Crystal; Space group; Case; Functional; Result
Mo6Ta; R-3m, No. 166; +2% biaxial strain in the (0001) plane; r2SCAN; "electronic density of states near the Fermi level (within about 0.2 eV) 0.495 states/eV per atom; E_strained − E_unstrained 15.18 meV per atom; average in-plane normal stress (+ tensile, − compressive) 7.625 GPa"
GaZn2AgO4; I-42m, No. 121; -; vdW-DF-cx; electronic density of states near the Fermi level (within about 0.2 eV) 0.168 states/eV per atom
SrPt3Zn2; P6/mmm; -; optB88-vdW; electronic density of states near the Fermi level (within about 0.2 eV) 0.345 states/eV per atom
CuAl4; R-3m; -; HSE06; electronic density of states near the Fermi level (within about 0.2 eV) 0.310 states/eV per atom